{"formula": "orthorhombic ordered In0.375Al0.5Ga0.125As", "sg": "Amm2", "xc": "HSE03", "remark": "doubtful: it includes the strain energy of another functional's geometry", "mixing energy relative to In3Ga5As8 and In3Al5As8 in the Amm2 structure [meV/atom]": -0.333}